{"formula": "trigonal V2FeAg2KO8", "sg": "#147", "case": "neutral vanadium on the Ag site, pure-element reservoirs, 42-atom supercell", "xc": "PBEsol", "remark": "not the ground state", "ΔEf [eV]": -2.4}